Simulation summary

According to PBE0-D3(BJ)//ωB97X-D3(BJ), the gas-phase dissociative ionization e⁻ + Hf(MeCp)Me(OMe) → HfMe(OMe) + MeCp⁺ + 2 e⁻ (remark: not checked against measurements; a ground state's spin is unsure) has a thermodynamic threshold energy at 0 K of 12.37 eV.

According to r2SCAN+rVV10, TiN(111), with a full layer of O in the places of the next N, after adsorbing 12.9 F per nm² (0.93 nm² supercell) (remark: a rebuilt layer, which a real surface needn't reach) has a work function of 6.75 eV and a Δφ vs. the unmodified surface of 1.12 eV.

According to ωB97M-V/SMD//B3LYP-D4, the aqueous cleavage of the Si-O bond of Si(OH)3-OSi(OH)3 (a cluster model of SiO2) by water (helped by acetic acid) (explicit solvation by 3 further H2O, 1 mol dm⁻³ etchant, by an associative mechanism) (remark: this method missed its lab check) has a gas-phase electronic contribution to ΔG‡ at 25 °C of 18.9 kJ/mol, a continuum solvation contribution to the Gibbs energy of activation at 25 °C of -8.5 kJ/mol, a vibrational zero-point term in the activation Gibbs energy at T = 25 °C of 8.1 kJ/mol, a thermal contribution to the activation enthalpy (excluding zero-point energy) at 25 °C of -8.8 kJ/mol and a −TΔS‡ at 25 °C of 74.8 kJ/mol.

At the ωB97M-V//ωB97X-D3(BJ) level, gaseous SnCl3I (name: trichloroiodotin) (remark: not checked against measurements) shows a vertical ionization energy of 10.37 eV, an adiabatic ionisation energy of 9.84 eV and an EA (adiabatic) of 2.61 eV.

At the rev-vdW-DF2 level, *SiH2OC(CF3)(CHC(CF3)(O)) dissociation to *hfac + *SiH2 on Cu(111) (hfac: hexafluoroacetylacetonate) (remark: not checked against measurements) shows an energy of reaction with all species adsorbed separately of 0.60 eV.

At the rev-vdW-DF2//r2SCAN+rVV10 level, the reaction Ru(PhEt)(Et-chd) → Ru(PhEt)* + Et-chd* (Ru(PhEt)(Et-chd) = (1-ethyl-1,4-cyclohexadiene)(ethylbenzene)ruthenium) at a full inhibitor layer of bis(dimethylamino)dimethylsilane (bound by SiMe2(NMe2)2 → SiC6H17N2* + ½ H2; 1.9 per nm²) on bare ruthenium(0001) (surface cell area 1.57 nm²) (remark: not checked against measurements; a higher saddle may lie on the way; from a constrained structure, not a true saddle; the inhibitors move aside, over an unknown barrier) shows an apparent activation energy relative to the separated reactants of 2.81 eV, an activation energy from the adsorbed state of 3.50 eV and a TS energy on the inhibited surface relative to that on the uninhibited surface, each at its best site of 4.48 eV.

According to r2SCAN-D4//PBE0-D3(BJ), the gas-phase reaction AsH2(iPr) → AsH + C3H8 (remark: not checked against measurements) has a molar enthalpy of reaction, Δ_rH_m, at 298 K of 124.4 kJ/mol.

According to ωB97M-V//ωB97X-D3(BJ), gaseous MoCl3(OEt)⁺ (cation of: trichloro(ethoxo)molybdenum) has a multiplicity of the electronic ground state of 2.

At the r²SCAN level, Zn-doped wurtzite BeO with Zn on 16.7% of cation sites (no applied stress, one SQS realization with cell contents Be40Zn8O48, uniformly poled (one domain)) (remark: not checked against measurements) shows an e33 of 0.44 C m⁻², an e31 of -0.26 C m⁻², an e15 of -0.12 C m⁻² and an e31,f of -0.38 C m⁻².

According to rev-vdW-DF2, the surface reaction NH* + O* → OH* + N* on the Al/Ir-terminated IrAl(110) surface (remark: this method missed its lab check) has a transition-state energy relative to the separately adsorbed reactants of 1.58 eV.

According to scalar-relativistic r2SCAN, an isolated pair of neutral Ba atoms (lowest electronic state found) has a HOMO level at 1.4 Å separation of -3.30 eV, a HOMO level at 1.5 Å separation of -3.32 eV, a HOMO level at 1.6 Å separation of -3.30 eV, a HOMO level at 1.8 Å separation of -2.68 eV, a HOMO level at 2 Å separation of -2.66 eV and a HOMO level at 2.2 Å separation of -2.61 eV.

At the GGA-PBEsol level, a rocksalt (RS) Al0.75Sc0.25N supercell with 12.5 substitutional Zn atoms per 100 cation sites and 4.17 compensating vacancies per 100 N sites (unstressed, disorder represented by a single Al30Sc12Zn6N46 quasirandom cell) (remark: the same calculation in r2SCAN+rVV10 missed its lab check) shows an E − E_wz of 44.9 meV per formula unit.

According to PBEsol on HSE06 geometries, the model's only O atom bonded to three Zr in the amorphous Hf0.5Zr0.5O2 in a stack of Hf0.5Zr0.5O2/SiO2/Si(001) (remark: atoms' shifts narrowly missed their lab check; one small model of the interface; includes this model's interface dipole) has an initial-state O 1s binding-energy shift (relative to the mean line inside the amorphous SiO2 on the channel's upper face) of 0.02 eV.

At the harmonic transition-state theory on RPBE//rev-vdW-DF2 level, the reaction SiH3N(CH3)2* → SiH2N(CH3)2* + H* on Si-terminated ZrSi2(021) (axes c < a < b) (remark: DFT didn't follow the whole path; the reactant is unbound in this method, so this means little) shows a log10 of the forward rate constant in s⁻¹ at 200 °C of 11.0, a log10 of the forward rate constant in s⁻¹ at 300 °C of 11.4 and a log10 of the forward rate constant in s⁻¹ at 400 °C of 11.7.

According to ωB97M-V/SMD//B3LYP-D4, the fifth transition state in the aqueous cleavage of the Si-N bond of Si(NH2)3-NHSi(CH3)3 (a cluster model of SiCN) by water (helped by H3PO4) (3 further explicit waters, etchant at 1 mol/L, associative path; at this point: H transfer) (remark: the vibrations don't confirm a saddle) has a Wiberg bond order between the central Si and the leaving N of 0.73, an intrinsic atomic orbital partial charge on the central silicon atom of 1.72 e and a net atomic charge of the leaving N from IAO population analysis of -1.18 e.

At the harmonic transition-state theory on rev-vdW-DF2 level, the reaction W((CH3)3CN)2(CH3NCH2)(N(CH3)2)* → W((CH3)3CN)2(N(CH3)2)* + CH3NCH2* on W(110) (remark: this method missed its lab check on barriers; the barrier may be too low, as DFT didn't follow the whole path; an earlier saddle may be higher) shows a log10 of the forward rate constant in s⁻¹ at 200 °C of 10.0, a log10 of the forward rate constant in s⁻¹ at 300 °C of 10.6, a log10 of the forward rate constant in s⁻¹ at 400 °C of 11.0 and a 300 °C reverse rate constant per site at unit coverages, log10(k/s⁻¹) of 2.6.